Simulation summary

Calculations on a substitutional Y impurity at the La site (YLa) (site 2 of 2) in La6RuIr2Rh intermetallic (R3) (1 in 18) with HISS yield a density of states within about 0.4 eV of the Fermi energy of 0.450 states/eV per atom.
With r2SCAN+SOC, we obtain for Ge4Si11C (Cm) a density of states within about 0.4 eV of the Fermi energy of 0.041 states/eV per atom.
With DFT-PBEsol, we obtain for a neutral Pb-on-Hg antisite in PbSn2HgTe4 (P2/m) (32-atom cell) a density of states within about 0.4 eV of the Fermi energy of 0.314 states/eV per atom.
With DFT (r2SCAN), we obtain for Mn substituting for Ir in IrB (Cmcm) (1 in 16) a density of states within about 0.4 eV of the Fermi energy of 0.147 states/eV per atom.